## RuTiAgBaO6 (F-43m, #216)
DFT-r2SCAN results
density: 6.73 g/cm³
energy above competing phases: 71 meV/atom
cohesive energy: 5.35 eV/atom

## VCoKO4 (Cc, #9)
r2SCAN+U results
density: 3.10 g/cm³